compound	space group	case	method	remark	result
elementary step Al(CH₃)₂Cl* + * → Al(CH₃)₂* + Cl* on Co(0001)	-	-	harmonic transition-state theory on r²SCAN+rVV10//rev-vdW-DF2	the same calculation in rev-vdW-DF2 missed its lab check on barriers; it probably has a faster way to split; only an estimate, as no saddle converged; a reactant or product has no intact minimum; further bonds break past the saddle	log10 of the reverse reaction rate per site in s⁻¹ at unit coverages and 300 °C -1.4
HfSiO₄ (hafnium orthosilicate)	I4₁/amd	iron on the hafnium site, M_tot = 5 μ_B at q = -1, M_tot = 4 μ_B at q = -2	DD-r²SCAN	-	charge-state transition level (−/2−) referenced to the VBM 4.83 eV; charge-state transition level (−/2−) under the CBM 3.76 eV
Si₃H₈(a) → SiH₃SiH₂SiH₂(a) + H(a) on Si-terminated t-WSi₂(112) predosed to a coverage of 8.0 Cl atoms/nm²	-	cell cross-section 1.24 nm^2	optB88-vdW//rev-vdW-DF2	the same calculation in rev-vdW-DF2 missed its lab check on clean surfaces' barriers; the layer has a lower arrangement that the search missed; the surface itself rearranges; counts from the reactant's rearranged layer; the top may be too high, as its layer is in a higher form than the reactant's; may include a further rebuilding of the surface; any barrier to entering the layer is left out	saddle-point energy with respect to the gaseous reactant 0.31 eV
CH₃OH* dissociation to CH₂OH* and H* on Rh(211) with 1.7 preadsorbed methylcyclopentadienyl groups per nm²	-	cell cross-section 1.78 nm^2	rev-vdW-DF2	this method missed its lab check on clean surfaces' barriers; the layer has a lower arrangement that the search missed; any barrier to entering the layer is left out	saddle-point energy with respect to the gaseous reactant -0.26 eV